- bare Ir(111), surface Ir atom (bonded to 9 Ir, and to S of the adsorbate; 0.3 Å above the adsorbate-free surface's top heavy atom) beside reacted SF6 (split into F3S (on Ir) and 3 × F (on Ir)), coverage 0.98 per nm²: RPBE ΔSCF on r2SCAN+rVV10 geometries (remark: its lab check passed, but had no case like this; other products may be lower) BE(Ir 4f7/2) relative to the Fermi edge with single-line experimental calibration 61.06 eV, Ir 4f7/2 BE shift from the substrate signal 0.25 eV